Simulation summary

monoclinic Ga2O3, Be incorporated on the Ga sublattice complexed with Be incorporated on the Ga sublattice (Be_Ga–Be_Ga), charge -1, spin 1/2, on the Ga site with 4 O at a mean 1.84 Å and the Ga site with 4 O at a mean 1.84 Å, about Cs symmetry, nucleus: Be with 4 O at 1.64 to 1.81 Å, part of the defect, 1.81 Å from the atom with the most spin, mean of 2 alike by DD-PBE0 on HSE06 geometries -> isotropic hyperfine coupling constant for ⁹Be 3.12 MHz, ⁹Be dipolar HFC constant A_dip (A∥ = A_iso + 2A_dip) -1.23 MHz, ⁹Be nuclear quadrupolar coupling constant CQ 0.82 MHz, Voronoi atomic spin population ρ -0.008 electrons
C [Fd-3m], Be on C's site next to Sn on C's site, charge +1, spin 1/2, about Cs symmetry, nucleus: Be with 6 C at 1.67 to 1.85 Å and 1 Sn at 2.08 Å, part of the defect, 3.55 Å from the atom with the most spin by r²SCAN on HSE06 geometries -> isotropic hyperfine coupling constant for ⁹Be 1.20 MHz, ⁹Be dipolar HFC constant A_dip (A∥ = A_iso + 2A_dip) -0.82 MHz, ⁹Be nuclear quadrupolar coupling constant CQ 1.19 MHz, Voronoi atomic spin population ρ 0.019 electrons